Simulation summary

Crystal; Space group; System; Method; Remark; Formation energy [eV]
BaCuZn₂; R3̄m; neutral Cu interstitial (Cuᵢ), 32-atom supercell, referenced to the pure elements; PBEsol; -; 0.4
Sc₄Pt₂PdAg; R3̄m; neutral vacancy on the Ag sublattice (V_Ag), 32-atom supercell, referenced to the pure elements; r2SCAN+D3(BJ)-ATM; -; 0.5
Sn₃Si₄; C2/m; neutral Sn interstitial (Snᵢ), supercell of 42 atoms, under silicon-rich conditions; vdW-DF-cx; doubtful: it includes the strain energy of another functional's geometry; 2.0
Au₂Cu₄Sn₅Bi; P3m1; neutral vacancy on the Sn sublattice (V_Sn) (site 3 of 5), 36-atom supercell, referenced to the pure elements; PBEsol; -; 1.6
HfMoSi₄; P4/mmm; neutral vacancy on the Si sublattice (V_Si) (14-fold site), 24-atom supercell, referenced to the pure elements; LAK; doubtful: it includes the strain energy of another functional's geometry; 2.4
TaNbW₂; Fm3̄m; neutral antisite W on the Ta sublattice (W_Ta), 32-atom supercell, referenced to the pure elements; PBEsol; -; -0.1
Sr₂Au₄ZnGe₃; P4̄m2; neutral vacancy on the Au sublattice (V_Au) (site 2 of 3), 30-atom supercell, referenced to the pure elements; PBEsol; -; 1.0
Zr₃Ni₄Si₂; P31m; neutral antisite Ni on the Zr sublattice (Ni_Zr), 27-atom supercell, referenced to the pure elements; HSE06; doubtful: it includes the strain energy of another functional's geometry; 2.3
TiTaNbIr; F-43m; neutral Nb-on-Ta antisite, 32-atom cell, from the pure elements; LDA; doubtful: it includes the strain energy of another functional's geometry; 0.1
Cs₂NaAsBr₆; Fm3̄m; neutral Br interstitial (Brᵢ), 30-atom supercell, referenced to the pure elements; PET-OMat-S (machine-learned potential); -; 0.9
CuZrBr₆; C2; neutral vacancy on the Zr sublattice (V_Zr), 32-atom supercell, referenced to the pure elements; r2SCAN+D3(BJ)-ATM; doubtful: it includes the strain energy of another functional's geometry; 9.8
RbAgBr₃; I4/m; neutral vacancy on the Br sublattice (V_Br) (4-fold site), 30-atom supercell, referenced to the pure elements; HSE06; doubtful: it includes the strain energy of another functional's geometry; 0.3
Nb₂Si₃C₅; P3m1; neutral vacancy on the C sublattice (V_C) (site 2 of 5), 40-atom supercell, referenced to the pure elements; vdW-DF-C09; doubtful: it includes the strain energy of another functional's geometry; 1.5
MnCo4In; F-43m; neutral Mn vacancy, 24-atom cell, from the pure elements; PBEsol; -; 1.8
Hf2ZrPd9; P4/mmm; neutral Zr-on-Hf antisite, 24-atom cell, from the pure elements; r2SCAN; -; 0.2
In4Ga2PAs5; Pm; neutral As-on-Ga antisite (site 1 of 2), 24-atom cell, from the pure elements; LDA; doubtful: it includes the strain energy of another functional's geometry; 1.7
SnGe₂Si₂; Imm2; neutral Ge interstitial (Geᵢ), 30-atom supercell, referenced to the pure elements; PET-OMat-S (machine-learned potential); -; 2.5
ScVCr₂O₆; R3; neutral antisite Cr on the Sc sublattice (Cr_Sc), 40-atom supercell, referenced to the pure elements; HSE06; -; 3.4
HfTaNbC₃; P4mm; neutral vacancy on the C sublattice (V_C) (next to 1 Hf, 4 Nb and 1 Ta), 48-atom supercell, referenced to the pure elements; MS-PBEl; doubtful: it includes the strain energy of another functional's geometry; 0.4
Ga3Al3N5P; Cm; neutral Ga vacancy (site 3 of 3), 36-atom cell, from the pure elements; SevenNet-0 (machine-learned potential); -; 2.4
Nb4SiC2; Cmcm; neutral Nb vacancy (4-fold site), 42-atom cell, from the pure elements; HSE06; doubtful: it includes the strain energy of another functional's geometry; 4.7
Bi3AsS3; P21/m; neutral Bi-on-S antisite (site 2 of 3), 28-atom cell, from the pure elements; PBEsol; -; 1.6
La₃Rh₇Au₂; C2/m; neutral antisite La on the Au sublattice (La_Au), 36-atom supercell, referenced to the pure elements; r2SCAN; -; -0.1
Mn₂Cr₃GaS₈; R3̄m; neutral antisite Cr on the Mn sublattice (Cr_Mn), 28-atom supercell, referenced to the pure elements; BLYP; doubtful: it includes the strain energy of another functional's geometry; 0.7
In₂Ga₂PSb₃; P3m1; neutral vacancy on the Ga sublattice (V_Ga) (next to 1 P and 3 Sb), 32-atom supercell, referenced to the pure elements; MS0; doubtful: it includes the strain energy of another functional's geometry; 2.5
Y₃PdZn₃Si₂; P31m; neutral vacancy on the Y sublattice (V_Y), 27-atom supercell, referenced to the pure elements; PET-OMAD-S (machine-learned potential); -; 3.7
BaOsBiO6; P312; neutral F interstitial, 27-atom cell, from the pure elements; PBEsol; -; -2.8
CaW₂B₆; Immm; neutral vacancy on the B sublattice (V_B) (3-fold site), 27-atom supercell, referenced to the pure elements; HSE06; doubtful: it includes the strain energy of another functional's geometry; 2.9
TiCo2Pt; P4/mmm; neutral Co-on-Pt antisite, 32-atom cell, from the pure elements; PET-OMat-S (machine-learned potential); -; 1.2
In₆Ga₂Te₃Se₅; P3m1; neutral vacancy on the In sublattice (V_In) (site 4 of 6), 48-atom supercell, referenced to the pure elements; r2SCAN+D3(BJ); -; 2.0
Pb₃CdSSe₃; P1; neutral antisite Cd on the Pb sublattice (Cd_Pb) (site 1 of 3), 32-atom supercell, referenced to the pure elements; HSE06; doubtful: it includes the strain energy of another functional's geometry; 0.1
Mo₃SnS₆Se₂; P3m1; neutral vacancy on the S sublattice (V_S) (site 6 of 6), 36-atom supercell, referenced to the pure elements; SG4; doubtful: it includes the strain energy of another functional's geometry; 3.4